Simulation summary

DFT-HSE06 predicts that BAl2PAs2 (No. 71) has a frequency of the lowest Γ-point optical mode (negative values denote imaginary frequencies) of -525.8 cm^-1.
r2SCAN+SOC gives Nb3CuAu2Zn6 (No. 65) a DOS near E_F (about ±0.4 eV) of 0.382 states/eV per atom.
DFT-PBEsol predicts that Sn2GeSi5 (P3m1) (+1.6% biaxial strain in the (0001) plane) (remark: doubtful: the average over energy may be far from the value at the Fermi level itself, and can even change the other way) has a DOS near E_F (about ±0.2 eV) of 0.102 states/eV per atom.
DFT-PBEsol gives Ba2CaRuSe6 (No. 87) (remark: without LO-TO splitting) a highest Γ-point phonon frequency of 255 cm^-1.